1. K4Cl3Br (R-3m), Ca substituting for K (next to 6 Cl), under +1% of biaxial strain in the (0001) plane ({111} on the underlying cubic axes), 1 in 16: DFT (PBE) (remark: doubtful: it includes the strain energy of another functional's geometry) energy of substitution 1.18 eV
2. ScBi2SbTe6, Pb substituting for Bi (site 2 of 2) in a sheet, 1 in 4: WC (remark: doubtful: it includes the strain energy of another functional's geometry) energy of substitution 0.21 eV
3. YScInN3 (P3m1), Hg substitutional on In, 1 out of 4: PET-OMat-S+D3(BJ) (machine-learned potential) energy of substitution 3.01 eV
4. TaMoSe4 (P-6m2), As substituting for Se (next to 3 Ta), 1 in 16: DFT-LDA (remark: doubtful: it includes the strain energy of another functional's geometry) energy of substitution 1.69 eV
5. Zr2TiN3 (P-3m1), Hf substitutional on Zr, 1 out of 8: PBE+rVV10L (remark: doubtful: it includes the strain energy of another functional's geometry) energy of substitution -0.08 eV
6. CdTeMoO6 (P-42_1m), Zn substitutional on Cd, 1 out of 4: PBE+D3(BJ) energy of substitution -0.38 eV
7. tetragonal SrTiO3 (I4/mcm), Ta substitutional on Ti, 1 out of 8: r2SCAN+rVV10 (remark: doubtful: it includes the strain energy of another functional's geometry) energy of substitution 0.73 eV
8. Ca3Ag3P2Bi (P3), Si substitutional on P (next to 3 Ag and 6 Ca), 1 out of 6: revPBE (remark: doubtful: it includes the strain energy of another functional's geometry) energy of substitution 1.51 eV
9. InGaZnO4 (R3m), N substituting for O (next to 1 Ga and 3 In), 1 in 16: DFT (PBE) energy of substitution 5.00 eV
10. NaInS2 (R-3m), Se substitutional on S, 1 out of 14: DFT (PBEsol) energy of substitution 0.28 eV
11. Cs2LiInCl4 (P4mm), S substitutional on Cl (next to 1 Li), 1 out of 16: SCAN (remark: doubtful: it includes the strain energy of another functional's geometry) energy of substitution 3.58 eV
12. NbSiAs (P4/nmm), vanadium substitutional on Nb, 1 out of 8: r2SCAN+rVV10 (remark: doubtful: it includes the strain energy of another functional's geometry) energy of substitution 0.75 eV
13. MgMn (Pm-3m), Zn substitutional on Mn, 1 out of 16: r2SCAN meta-GGA energy of substitution -0.05 eV
14. RuIr3Ni2Si3 (P3m1), Al substitutional on Ir (next to 3 Ni, 1 Ru and 6 Si), 1 out of 12: r2SCAN meta-GGA energy of substitution 0.76 eV
15. Pd (Fm-3m), substitutional Pt, 1 out of 27: DFT (PBEsol) (remark: doubtful: it includes the strain energy of another functional's geometry) energy of substitution -0.08 eV
16. Ga4P2AsSb (Amm2), Si substitutional on As, 1 out of 4: SevenNet-l3i5 (machine-learned potential) energy of substitution 0.98 eV
17. Si4CGe3 (Amm2), P substitutional on C, 1 out of 4: DFT (PBEsol) energy of substitution -2.56 eV
18. ordered Sn0.5Ge0.5O2 (Cmmm), In substitutional on Ge, 1 out of 4: PBEsol+D3(BJ)-ATM energy of substitution 2.28 eV
19. ordered CdSe0.75S0.25 (P-43m), As substitutional on S, 1 out of 4: DFT (PBE) energy of substitution 2.03 eV
20. Mg7Ti (P-6m2), Li substitutional on Mg (site 1 of 3), 1 out of 21: BLYP (remark: doubtful: it includes the strain energy of another functional's geometry) energy of substitution 0.03 eV
21. YSc2InN4 (I4/mmm), Ga substitutional on Sc, 1 out of 8: DFT (PBE) energy of substitution 4.12 eV
22. MgC2 (I4/mmm), N substitutional on C, 1 out of 16: DFT (PBE) energy of substitution -0.94 eV
23. NiCu2Al3 (P2/m), Fe substituting for Ni, 1 in 4: r2SCAN meta-GGA (remark: doubtful: it includes the strain energy of another functional's geometry) energy of substitution 1.04 eV
24. B3BiAsSb (P3m1), Si substitutional on As, 1 out of 4: PBEsol+D3(BJ) (remark: doubtful: it includes the strain energy of another functional's geometry) energy of substitution 0.04 eV
25. ordered Hf0.5Ti0.5Cl4 (P2), vanadium substitutional on Ti, 1 out of 4: DFT-LDA (remark: doubtful: it includes the strain energy of another functional's geometry) energy of substitution 2.46 eV
26. ordered GaP0.4As0.6 (R3m), N substitutional on P (site 2 of 2), 1 out of 8: r2SCAN+D4+SOC (remark: doubtful: it includes the strain energy of another functional's geometry) energy of substitution 1.46 eV
27. C5Si (P3m1), As substituting for C (site 5 of 5), under +0.75% of biaxial strain in the (0001) plane ({111} on the underlying cubic axes), 1 in 45: SevenNet-0 (machine-learned potential) energy of substitution 1.68 eV
28. Si2GeN4 (P1), Ga substitutional on Ge (site 2 of 4), 1 out of 4: PBE+D3(BJ) (remark: doubtful: it includes the strain energy of another functional's geometry) energy of substitution 1.20 eV
29. Bi2Sb2SeTe5 (Cm), Sn substitutional on Bi (site 1 of 2), 1 out of 6: PET-OMAD-S+D3(BJ) (machine-learned potential) energy of substitution -0.13 eV
30. NbReSi (P31m), Sb substitutional on Si (6-fold site), 1 out of 9: r2SCAN meta-GGA energy of substitution 2.87 eV
31. BaZnSbF (P4/nmm), Li substitutional on Zn, 1 out of 8: DFT (PBE) energy of substitution -0.72 eV
32. ordered Ga1.5Al0.5O3 (Cm), Si substitutional on Ga (site 2 of 3), 1 out of 9: PET-OMat-S (machine-learned potential) energy of substitution -1.37 eV